DFT results

W3SeS4Te (space group Cm) by LDA (remark: doubtful: it includes the strain energy of another functional's geometry) => ΔE_mix vs. Cm W3S5Te and Cm W3Se5Te -2.505 meV atom⁻¹